PtSn4 (Ccce)
functional: LDA
density of states within about 0.2 eV of the Fermi level: 0.328 states/eV per atom

Ag4Au4Al (Cm), -2% biaxial strain in the (001) plane
functional: PBEsol
density of states within about 0.2 eV of the Fermi level: 0.291 states/eV per atom
energy relative to the unstrained cell: 4.449 meV/atom
mean in-plane stress, positive in tension: -2.178 GPa